Relaxed structures from a DFT study of these cases:
- an O vacancy with added H near the interface of SiO2 on the polar faces of GaN
- an O vacancy near the interface of SiO2 on the polar faces of GaN

They can include metastable forms and reference structures, such as a clean host or a free molecule. Learned potentials proposed many of the starting structures, and made any amorphous part.

A periodic cell (Ga79H7N75O72Si33, charge +3), relaxed in r2SCAN:
266
Lattice="11.4786 0 0 -0.4415 11.4701 0 0.483 -0.349 25.1699" pbc="T T T"
N 2.241 8.944 0.42
N 3.053 5.783 0.482
N 8.405 7.277 0.541
N 4.558 11.164 0.573
N 9.299 4.233 0.703
N 6.163 4.94 0.679
N 0.016 6.547 0.665
N 5.353 8.056 0.652
N 1.858 0.536 0.816
N 0.928 3.523 0.824
N 10.672 9.623 0.829
N 7.68 10.364 0.78
N 10.264 1.231 0.9
N 7.151 1.97 0.873
N 4.054 2.784 0.927
Ga 1.789 7.134 1.183
Ga 4.026 9.407 1.19
Ga 6.733 0.151 1.343
Ga 3.687 0.94 1.327
Ga 11.048 4.791 1.334
Ga 7.932 5.484 1.252
Ga 4.883 6.242 1.274
Ga 10.189 7.814 1.291
Ga 7.134 8.594 1.338
Ga 0.977 10.179 1.328
Ga 8.924 2.471 1.428
Ga 2.69 4.05 1.355
Ga 0.512 1.753 1.489
Ga 5.829 3.233 1.477
Ga 9.396 10.934 1.473
N 8.003 5.538 3.244
N 4.912 6.287 3.237
N 1.848 7.084 3.186
N 4.048 9.357 3.195
N 6.718 0.157 3.312
N 3.649 0.934 3.306
N 2.72 4.03 3.309
N 11.1 4.773 3.301
N 10.21 7.818 3.259
N 7.141 8.572 3.279
N 0.984 10.118 3.281
N 0.547 1.72 3.41
N 8.91 2.479 3.381
N 5.828 3.233 3.397
N 9.371 10.881 3.403
Ga 1.887 0.428 3.943
Ga 9.33 4.281 3.944
Ga 6.254 5.036 3.941
Ga 3.159 5.811 3.917
Ga 0.084 6.561 3.889
Ga 8.46 7.296 3.931
Ga 5.358 8.073 3.884
Ga 2.309 8.844 3.899
Ga 10.701 9.587 3.938
Ga 4.513 11.12 3.929
Ga 10.248 1.21 3.998
Ga 7.146 1.939 3.98
Ga 4.045 2.729 3.959
Ga 0.961 3.522 3.967
Ga 7.59 10.356 3.956
N 1.886 0.412 5.897
N 7.145 1.942 5.926
N 4.059 2.722 5.925
N 0.98 3.493 5.917
N 9.354 4.271 5.909
N 6.271 5.027 5.905
N 3.197 5.79 5.888
N 0.108 6.548 5.881
N 8.484 7.301 5.906
N 5.395 8.059 5.872
N 2.327 8.832 5.887
N 10.723 9.58 5.9
N 7.602 10.348 5.915
N 4.523 11.114 5.905
N 10.263 1.19 5.95
Ga 3.64 0.924 6.535
Ga 0.576 1.691 6.527
Ga 8.911 2.472 6.51
Ga 5.837 3.239 6.542
Ga 2.741 4.009 6.537
Ga 11.13 4.756 6.518
Ga 1.877 7.05 6.518
Ga 10.253 7.811 6.525
Ga 7.154 8.571 6.538
Ga 4.098 9.334 6.535
Ga 1.004 10.113 6.523
Ga 9.383 10.851 6.507
Ga 6.73 0.159 6.552
Ga 8.024 5.523 6.563
Ga 4.96 6.288 6.557
N 8.911 2.459 8.448
N 6.757 0.155 8.523
N 3.654 0.919 8.504
N 0.607 1.662 8.491
N 5.851 3.236 8.51
N 2.741 4.004 8.499
N 11.152 4.728 8.495
N 8.03 5.506 8.543
N 1.901 7.033 8.511
N 10.265 7.807 8.529
N 7.171 8.567 8.518
N 4.13 9.325 8.53
N 1.029 10.117 8.509
N 9.415 10.831 8.461
N 4.987 6.266 8.554
Ga 10.265 1.188 8.98
Ga 0.121 6.508 9.044
Ga 7.167 1.955 9.144
Ga 4.075 2.726 9.09
Ga 0.998 3.436 9.14
Ga 9.373 4.212 9.099
Ga 8.471 7.286 9.136
Ga 2.343 8.838 9.074
Ga 10.756 9.609 9.113
Ga 7.662 10.352 9.137
Ga 4.547 11.143 9.122
Ga 1.925 0.412 9.203
Ga 3.236 5.742 9.169
Ga 5.444 8.03 9.2
Ga 6.281 4.976 9.25
N 10.251 1.193 10.862
N 4.042 2.761 10.995
N 9.402 4.183 11.039
N 7.152 1.95 11.123
N 0.965 3.373 11.136
N 0.137 6.515 11.08
N 8.494 7.274 11.138
N 2.381 8.819 11.053
N 7.75 10.357 11.089
N 4.549 11.146 11.121
N 3.233 5.741 11.187
N 5.47 8.028 11.248
N 10.834 9.575 11.164
N 1.98 0.394 11.289
N 6.288 4.944 11.299
Ga 1.924 7.042 11.448
Ga 10.268 7.804 11.426
Ga 4.148 9.347 11.505
Ga 11.152 4.689 11.593
Ga 9.533 10.932 11.63
Ga 6.817 0.142 11.711
Ga 0.465 1.532 11.671
Ga 8.956 2.397 11.677
Ga 3.785 1.046 11.796
Ga 5.759 3.105 11.81
Ga 2.73 3.928 11.828
Ga 8.108 5.442 11.756
Ga 7.257 8.621 11.862
Ga 1.12 10.063 11.943
Ga 4.988 6.238 12.017
O 11.084 0.271 13.114
O 4.841 2.024 13.319
O 9.159 2.017 13.446
H 2.62 3.838 13.359
O 8.755 5.34 13.437
O 11.369 5.072 13.502
O 6.248 11.268 13.451
O 7.458 8.879 13.641
O 1.637 9.487 13.593
O 5.006 6.084 13.836
H 0.643 4.671 13.978
Si 9.968 0.854 14.223
Si 9.948 5.205 14.45
Si 7.161 10.304 14.366
O 8.603 11.053 14.612
O 3.361 7.823 14.769
Si 2.564 9.226 14.898
Si 5.02 2.291 14.962
O 6.278 3.357 14.983
O 3.707 10.383 14.961
Si 4.126 6.44 15.157
O 2.896 5.355 15.283
O 10.035 3.913 15.366
O 10.075 6.513 15.377
O 10.769 1.439 15.493
O 3.655 2.898 15.628
O 6.285 10.145 15.72
O 5.387 0.99 15.84
O 1.046 3.403 15.782
H 1.416 0.122 15.866
O 7.764 5.477 16.045
Si 4.853 10.845 16.032
Si 2.547 3.994 16.099
Si 11.009 2.895 16.156
O 1.682 9.224 16.249
Si 7.059 3.987 16.272
Si 8.899 6.606 16.508
O 10.655 9.92 16.495
O 4.981 6.512 16.584
O 8.575 8.188 16.649
Si 0.702 10.437 16.726
O 8.055 2.872 16.887
O 5.896 4.221 17.371
Si 9.397 9.408 17.369
O 4.422 10.375 17.521
O 2.433 4.466 17.631
O 10.521 2.845 17.705
O 8.399 10.634 17.689
Si 5.565 5.707 17.924
O 9.445 6.095 17.941
Si 8.959 2.755 18.243
O 1.034 10.867 18.247
O 6.943 6.17 18.739
O 10.013 8.92 18.797
O 8.663 1.383 19.035
O 4.393 5.525 19.025
Si 8.291 -0.199 19.082
Si 3.176 4.447 19.058
Si 8.461 5.622 19.142
Si 4.748 10.618 19.101
O 3.621 2.915 19.182
O 8.558 4.003 19.213
O 6.291 11 19.232
O 4.371 0.447 19.538
Si 1.041 11.046 19.855
O 4.34 9.33 20.039
Si 3.532 1.651 20.161
Si 9.942 9.69 20.231
O 2.029 1.037 20.304
O 2.199 4.841 20.298
O 8.526 10.462 20.328
O 11.016 10.877 20.396
O 9.092 6.215 20.528
O 1.865 9.84 20.537
O 2.665 7.336 20.822
Si 3.088 8.909 20.991
Si 1.884 6.031 21.322
O 10.223 8.5 21.291
O 0.253 6.251 21.417
O 4.132 2.232 21.545
Si 10.222 6.908 21.451
O 5.342 0.056 22.338
O 3.274 9.027 22.61
Si 4.862 1.515 22.782
O 2.315 5.53 22.924
O 9.843 6.649 23.055
O 4.821 4.474 23.361
O 5.86 9.01 23.365
O 9.684 2.223 23.633
O 6.049 2.284 23.582
O 8.348 4.44 23.601
O 11.15 4.453 23.629
O 7.027 6.612 23.642
O 1.044 7.789 23.556
O 4.358 6.972 23.674
O 8.468 8.668 23.661
O 7.801 -0.206 23.768
O 1.076 1.339 23.755
Si 2.207 8.854 23.823
O 1.553 10.343 23.791
Ga 5.613 10.731 23.768
O 9.933 10.687 23.797
O 3.651 1.152 23.873
Ga 6.556 4.058 23.903
Si 3.737 5.503 23.855
Ga 0.395 6.097 23.886
Si 8.563 7.106 23.976
Si 5.785 7.619 24.048
Ga 10.824 0.932 24.085
Si 9.747 3.757 24.054
Si 2.272 0.402 24.225
Si 8.457 10.193 24.171
H 7.627 1.597 25.015
H 1.362 3.068 24.975
H 11.094 9.389 24.98
H 4.621 2.44 25.082

A periodic cell (Ga79H7N75O72Si33, charge +3), relaxed in r2SCAN:
266
Lattice="11.4786 0 0 -0.4415 11.4701 0 0.483 -0.349 25.1699" pbc="T T T"
N 2.235 8.939 0.415
N 3.047 5.777 0.482
N 8.395 7.271 0.551
N 5.346 8.052 0.648
N 4.553 11.159 0.567
N 9.292 4.227 0.698
N 6.156 4.933 0.673
N 0.008 6.543 0.67
N 1.858 0.535 0.798
N 0.922 3.519 0.816
N 10.666 9.62 0.823
N 7.674 10.361 0.78
N 10.258 1.226 0.893
N 7.145 1.965 0.867
N 4.049 2.776 0.912
Ga 1.783 7.129 1.184
Ga 4.021 9.403 1.189
Ga 6.727 0.149 1.342
Ga 3.682 0.936 1.326
Ga 2.685 4.042 1.35
Ga 11.04 4.784 1.335
Ga 7.925 5.475 1.255
Ga 4.879 6.237 1.273
Ga 10.181 7.813 1.295
Ga 7.125 8.592 1.342
Ga 0.971 10.18 1.322
Ga 8.919 2.466 1.426
Ga 0.508 1.749 1.479
Ga 5.822 3.227 1.473
Ga 9.39 10.931 1.474
N 7.999 5.536 3.241
N 4.911 6.287 3.232
N 1.845 7.084 3.181
N 4.046 9.357 3.19
N 6.716 0.159 3.308
N 3.646 0.936 3.299
N 2.718 4.028 3.3
N 11.095 4.771 3.296
N 10.205 7.819 3.257
N 7.137 8.573 3.279
N 0.98 10.12 3.272
N 0.544 1.72 3.398
N 8.907 2.478 3.376
N 5.824 3.232 3.392
N 9.367 10.883 3.4
Ga 1.883 0.43 3.939
Ga 9.326 4.28 3.944
Ga 6.252 5.035 3.942
Ga 3.158 5.808 3.909
Ga 0.08 6.56 3.885
Ga 8.455 7.294 3.93
Ga 5.356 8.073 3.884
Ga 2.306 8.846 3.892
Ga 10.697 9.588 3.934
Ga 4.511 11.122 3.925
Ga 10.246 1.211 3.997
Ga 7.144 1.941 3.982
Ga 4.043 2.73 3.959
Ga 0.958 3.521 3.961
Ga 7.587 10.357 3.957
N 1.885 0.419 5.891
N 10.262 1.197 5.946
N 7.145 1.949 5.926
N 4.061 2.728 5.923
N 0.98 3.497 5.905
N 9.349 4.276 5.904
N 6.272 5.031 5.903
N 3.199 5.791 5.875
N 0.105 6.55 5.87
N 8.481 7.302 5.901
N 5.398 8.063 5.868
N 2.327 8.838 5.874
N 10.72 9.585 5.892
N 7.602 10.353 5.914
N 4.526 11.122 5.897
Ga 3.642 0.929 6.529
Ga 0.575 1.7 6.527
Ga 8.912 2.479 6.516
Ga 5.838 3.247 6.548
Ga 2.737 4.014 6.534
Ga 11.127 4.757 6.514
Ga 1.877 7.051 6.498
Ga 10.249 7.814 6.518
Ga 7.158 8.574 6.54
Ga 4.101 9.342 6.522
Ga 1.001 10.119 6.51
Ga 9.383 10.858 6.507
Ga 6.732 0.166 6.553
Ga 8.023 5.527 6.571
Ga 4.96 6.292 6.552
N 6.765 0.168 8.524
N 3.661 0.928 8.495
N 0.61 1.677 8.488
N 8.915 2.471 8.451
N 5.856 3.252 8.52
N 2.739 4.012 8.493
N 11.148 4.73 8.478
N 4.989 6.278 8.548
N 1.907 7.035 8.477
N 10.26 7.813 8.512
N 7.183 8.574 8.521
N 4.139 9.341 8.512
N 1.027 10.126 8.492
N 9.419 10.841 8.46
N 8.026 5.513 8.551
Ga 10.269 1.2 8.984
Ga 0.122 6.51 9.02
Ga 2.348 8.839 9.026
Ga 4.074 2.738 9.084
Ga 9.378 4.225 9.122
Ga 10.755 9.608 9.1
Ga 7.668 10.362 9.139
Ga 4.556 11.156 9.117
Ga 1.927 0.423 9.182
Ga 7.175 1.969 9.152
Ga 0.993 3.454 9.156
Ga 3.237 5.75 9.155
Ga 8.478 7.286 9.152
Ga 5.45 8.043 9.183
Ga 6.278 4.996 9.267
N 10.26 1.207 10.865
N 4.043 2.775 10.985
N 9.398 4.201 11.048
N 0.148 6.526 11.004
N 2.389 8.82 10.986
N 7.158 1.969 11.133
N 0.969 3.396 11.142
N 7.762 10.37 11.092
N 4.566 11.159 11.125
N 3.235 5.761 11.176
N 8.505 7.267 11.164
N 5.479 8.056 11.223
N 10.836 9.572 11.161
N 1.992 0.403 11.258
N 6.255 4.985 11.356
Ga 1.907 7.047 11.401
Ga 10.289 7.784 11.43
Ga 4.143 9.361 11.471
Ga 9.553 10.948 11.621
Ga 6.832 0.159 11.725
Ga 0.482 1.561 11.669
Ga 8.971 2.422 11.693
Ga 11.151 4.718 11.684
Ga 3.788 1.06 11.772
Ga 5.755 3.123 11.789
Ga 2.723 3.947 11.837
Ga 8.109 5.432 11.829
Ga 7.271 8.629 11.85
Ga 1.136 10.066 11.849
Ga 4.95 6.311 12.007
O 11.186 0.302 13.095
O 4.798 1.979 13.32
O 9.196 1.979 13.446
H 2.747 3.859 13.362
O 11.232 5.227 13.417
O 6.786 -0.143 13.481
O 1.825 9.405 13.463
O 8.545 5.168 13.551
O 7.447 8.877 13.634
O 4.719 6.642 13.856
Si 10.055 0.846 14.206
Si 7.257 10.32 14.346
Si 9.935 5.184 14.368
O 8.74 10.989 14.546
O 4 10.099 14.846
Si 2.538 9.464 14.879
Si 4.962 2.24 14.955
O 6.203 3.322 15.01
O 2.926 5.311 15.29
Si 4.061 6.456 15.298
O 9.931 6.507 15.336
O 10.037 3.932 15.382
O 10.813 1.419 15.502
O 2.881 7.826 15.453
O 3.619 2.855 15.653
O 5.291 0.907 15.81
O 6.455 10.208 15.757
O 1.048 3.344 15.906
O 1.627 10.109 15.998
Si 4.97 10.775 16.012
Si 2.521 3.955 16.126
O 7.638 5.45 16.114
H 2.177 7.515 16.05
Si 10.986 2.896 16.159
Si 6.994 3.943 16.299
Si 8.82 6.542 16.507
O 10.618 9.71 16.6
O 4.942 6.511 16.677
O 8.45 8.113 16.75
O 7.991 2.832 16.911
Si 0.634 9.762 17.231
O 5.821 4.175 17.402
Si 9.29 9.314 17.455
O 4.461 10.277 17.471
O 2.471 4.555 17.627
O 10.468 2.81 17.706
H 1.033 8.42 17.72
O 8.363 10.595 17.746
O 9.416 6.033 17.931
Si 5.553 5.649 18.006
Si 8.923 2.723 18.251
O 0.885 10.892 18.352
O 6.926 6.121 18.796
O 9.933 8.893 18.901
Si 8.24 -0.213 19.124
O 8.621 1.359 19.059
Si 3.141 4.423 19.084
O 4.393 5.467 19.117
Si 4.702 10.584 19.066
O 3.492 2.864 19.151
O 8.53 3.962 19.238
Si 8.459 5.578 19.159
O 6.23 11.005 19.246
O 4.264 0.397 19.433
O 4.276 9.306 20.006
Si 0.964 11.032 19.975
Si 3.493 1.607 20.145
O 2.155 4.813 20.314
Si 9.863 9.68 20.333
O 2.003 0.997 20.417
O 8.448 10.458 20.39
O 9.094 6.186 20.534
O 10.947 10.856 20.535
O 1.801 9.788 20.565
O 2.644 7.305 20.811
Si 3.053 8.878 20.995
Si 1.861 6.009 21.338
O 0.235 6.248 21.427
O 10.16 8.48 21.368
O 4.191 2.2 21.473
Si 10.198 6.884 21.479
O 5.327 0.027 22.332
O 3.266 8.996 22.605
Si 4.869 1.499 22.755
O 2.305 5.518 22.931
O 9.828 6.618 23.081
O 4.804 4.447 23.364
O 5.848 8.996 23.356
O 9.678 2.212 23.626
O 6.055 2.267 23.554
O 8.338 4.423 23.593
O 11.146 4.44 23.626
O 7.019 6.599 23.644
O 1.034 7.78 23.555
O 1.063 1.328 23.742
O 4.357 6.952 23.667
O 8.456 8.656 23.671
O 7.792 -0.219 23.761
O 3.634 1.172 23.828
Si 2.199 8.843 23.825
O 1.563 10.34 23.773
Ga 5.605 10.717 23.769
O 9.922 10.676 23.788
Ga 6.548 4.041 23.898
Si 3.731 5.488 23.859
Ga 0.381 6.089 23.9
Si 9.74 3.746 24.05
Si 8.55 7.095 23.993
Si 5.778 7.608 24.046
Ga 10.814 0.921 24.082
Si 2.27 0.403 24.207
Si 8.447 10.183 24.174
H 7.624 1.591 25.009
H 1.354 3.069 24.966
H 11.083 9.385 24.975
H 4.611 2.43 25.067

A periodic cell (Ga79H7N75O72Si33, charge +1), relaxed in r2SCAN:
266
Lattice="11.4786 0 0 -0.4415 11.4701 0 0.483 -0.349 25.1699" pbc="T T T"
N 2.32 8.864 0.43
N 8.481 7.225 0.492
N 4.608 11.144 0.597
N 9.402 4.205 0.694
N 6.269 4.905 0.735
N 3.243 5.755 0.713
N 0.138 6.5 0.722
N 5.432 8.038 0.677
N 1.905 0.485 0.838
N 1.029 3.489 0.847
N 10.728 9.588 0.817
N 7.737 10.38 0.83
N 10.331 1.209 0.899
N 7.217 1.947 0.889
N 4.133 2.745 0.965
Ga 4.092 9.373 1.211
Ga 8.035 5.456 1.261
Ga 1.902 7.082 1.268
Ga 10.274 7.759 1.251
Ga 7.219 8.571 1.317
Ga 1.049 10.112 1.313
Ga 6.774 0.137 1.384
Ga 3.734 0.907 1.355
Ga 8.996 2.454 1.435
Ga 2.783 4.017 1.435
Ga 11.141 4.758 1.367
Ga 5.019 6.227 1.365
Ga 0.58 1.724 1.499
Ga 5.903 3.211 1.521
Ga 9.47 10.91 1.49
N 1.92 7.067 3.247
N 10.273 7.796 3.241
N 4.114 9.338 3.212
N 6.775 0.139 3.344
N 3.699 0.908 3.332
N 11.168 4.741 3.324
N 8.083 5.514 3.252
N 5.011 6.276 3.307
N 7.214 8.556 3.271
N 1.043 10.09 3.277
N 0.604 1.696 3.42
N 8.976 2.455 3.387
N 5.895 3.209 3.435
N 2.788 3.997 3.369
N 9.439 10.865 3.414
Ga 3.24 5.792 3.941
Ga 0.142 6.543 3.9
Ga 8.529 7.279 3.933
Ga 5.437 8.07 3.915
Ga 2.372 8.836 3.925
Ga 10.763 9.56 3.946
Ga 1.932 0.395 3.966
Ga 10.31 1.187 4.028
Ga 7.217 1.918 4.011
Ga 4.11 2.698 3.995
Ga 1.022 3.491 3.999
Ga 9.395 4.256 3.964
Ga 6.34 5.017 3.976
Ga 7.66 10.333 3.97
Ga 4.567 11.096 3.957
N 1.92 0.395 5.925
N 4.111 2.705 5.946
N 1.024 3.473 5.936
N 9.396 4.251 5.919
N 6.334 5.015 5.926
N 3.257 5.783 5.889
N 0.154 6.539 5.875
N 8.532 7.287 5.9
N 5.454 8.066 5.891
N 2.378 8.843 5.89
N 10.772 9.573 5.904
N 7.667 10.335 5.929
N 4.575 11.1 5.924
N 10.316 1.175 5.979
N 7.209 1.926 5.95
Ga 3.682 0.905 6.545
Ga 2.788 4.011 6.535
Ga 11.171 4.751 6.521
Ga 1.934 7.055 6.503
Ga 10.296 7.805 6.535
Ga 6.786 0.138 6.567
Ga 0.62 1.682 6.575
Ga 8.973 2.459 6.554
Ga 5.892 3.227 6.551
Ga 8.083 5.519 6.593
Ga 5.015 6.287 6.562
Ga 7.216 8.559 6.567
Ga 4.138 9.321 6.572
Ga 1.043 10.089 6.571
Ga 9.442 10.834 6.558
N 1.959 7.06 8.438
N 6.799 0.141 8.526
N 3.679 0.909 8.501
N 8.965 2.446 8.494
N 5.886 3.23 8.502
N 2.77 4.028 8.475
N 11.164 4.735 8.467
N 5.028 6.282 8.529
N 10.29 7.809 8.492
N 7.229 8.562 8.537
N 9.465 10.824 8.518
N 0.64 1.677 8.555
N 8.071 5.509 8.565
N 4.153 9.318 8.555
N 1.048 10.093 8.555
Ga 4.089 2.737 9.049
Ga 0.187 6.537 8.999
Ga 10.3 1.169 9.067
Ga 7.198 1.946 9.14
Ga 1.026 3.505 9.128
Ga 9.407 4.218 9.143
Ga 4.581 11.136 9.118
Ga 1.957 0.384 9.204
Ga 6.298 4.989 9.229
Ga 3.254 5.789 9.162
Ga 8.542 7.29 9.197
Ga 5.494 8.033 9.205
Ga 2.363 8.805 9.163
Ga 10.777 9.551 9.215
Ga 7.701 10.342 9.18
N 4.025 2.766 10.934
N 0.253 6.535 10.87
N 10.312 1.173 10.987
N 7.166 1.946 11.095
N 0.973 3.504 11.143
N 9.396 4.188 11.094
N 3.269 5.789 11.086
N 2.398 8.82 11.135
N 7.761 10.365 11.127
N 4.565 11.159 11.092
N 6.249 4.957 11.246
N 8.538 7.271 11.185
N 5.517 8.055 11.235
N 10.822 9.484 11.236
N 1.973 0.399 11.321
Ga 0.569 1.678 11.493
Ga 4.167 9.353 11.479
Ga 11.139 4.861 11.599
Ga 6.823 0.151 11.717
Ga 3.795 1.055 11.738
Ga 8.958 2.398 11.717
Ga 5.759 3.12 11.707
Ga 10.377 7.61 11.656
Ga 9.549 10.867 11.746
Ga 2.781 4.029 11.771
Ga 8.048 5.448 11.76
Ga 1.928 7.002 11.788
Ga 4.951 6.273 11.948
Ga 7.297 8.619 11.903
Ga 1.091 10.022 11.973
O 10.665 6.025 13.078
O 4.88 2.008 13.192
H 2.758 3.936 13.294
H 1.717 6.881 13.293
O 10.677 -0.069 13.393
O 6.11 11.208 13.435
O 8.846 1.873 13.455
O 8.188 5.31 13.556
O 7.428 8.924 13.714
O 4.807 6.334 13.78
O 1.3 9.645 13.761
Si 9.616 5.551 14.233
Si 9.664 0.799 14.333
Si 6.948 10.292 14.453
Si 4.934 2.365 14.796
O 6.048 3.563 14.881
O 10.11 4.198 14.948
O 3.168 8.034 14.913
Si 2.283 9.376 14.999
O 8.253 11.134 15.017
Si 3.93 6.613 15.102
O 3.327 10.621 15.071
O 3.491 2.865 15.326
O 2.799 5.44 15.302
O 9.618 6.793 15.296
O 10.522 1.605 15.465
O 0.957 3.428 15.638
O 5.378 1.117 15.714
O 5.896 10.088 15.692
Si 10.866 3.135 15.9
Si 2.461 3.972 15.902
H 10.601 9.771 15.868
O 7.366 5.75 16.04
Si 4.605 11.022 15.997
Si 6.756 4.226 16.176
Si 8.49 6.86 16.437
O 1.428 9.267 16.403
O 4.784 6.717 16.52
O 7.885 3.21 16.716
O 8.108 8.444 16.671
O 10.461 9.69 16.827
O 5.603 4.372 17.312
O 10.351 3.311 17.448
O 2.569 4.082 17.493
Si 8.867 9.589 17.507
O 4.153 10.812 17.532
O 7.979 10.899 17.698
Si 5.249 5.872 17.845
Si 0.567 9.284 17.755
O 9.109 6.449 17.875
Si 8.831 3.153 18.038
O 0.809 10.652 18.602
O 6.587 6.369 18.673
O 8.619 1.761 18.819
Si 2.669 4.896 18.866
O 4.028 5.788 18.896
Si 4.814 -0.097 19.032
Si 7.944 0.314 19.004
O 1.414 5.941 18.999
O 9.49 9.262 18.962
O 6.36 0.359 19.144
O 8.364 4.315 19.079
Si 8.119 5.918 19.06
O 3.932 1.251 19.233
Si 0.934 7.431 19.439
O 2.743 3.718 19.962
O 3.98 10.146 20.034
Si 1.142 -0.137 20.11
O 2.22 8.167 20.089
O 1.597 1.403 20.236
Si 3.057 2.16 20.271
O 8.074 11.023 20.318
O 8.58 6.601 20.438
Si 9.406 10.13 20.37
O 11.182 7.234 20.498
O 10.635 11.155 20.53
Si 2.838 9.422 20.934
O 1.632 10.491 21.11
Si 9.747 7.367 21.26
O 9.42 8.946 21.436
O 3.924 2.223 21.631
O 5.319 0.064 22.328
O 3.225 8.872 22.406
Si 4.816 1.519 22.779
O 9.678 6.77 22.781
O 5.721 8.989 23.399
O 6.056 2.269 23.517
O 4.942 4.501 23.489
O 11.077 4.618 23.527
O 1.123 7.664 23.507
O 9.799 2.249 23.604
O 8.387 4.443 23.624
O 2.348 5.062 23.552
O 6.988 6.588 23.63
O 1.128 1.178 23.702
O 7.8 -0.235 23.775
O 4.288 6.935 23.799
O 8.34 8.649 23.812
Si 2.316 8.695 23.771
Ga 5.606 10.736 23.77
O 9.921 10.668 23.797
O 3.695 1.106 23.939
Ga 0.785 5.91 23.939
Si 8.548 7.06 23.922
O 1.727 10.216 23.854
Si 9.813 3.787 24.04
Ga 6.623 4.025 23.954
Ga 10.866 0.907 24.099
Si 3.796 5.402 24.087
Si 5.751 7.585 24.076
Si 2.334 0.3 24.25
Si 8.457 10.184 24.23
H 7.676 1.566 25.032
H 1.522 3.09 24.993
H 11.154 9.356 24.97
H 4.688 2.415 25.119
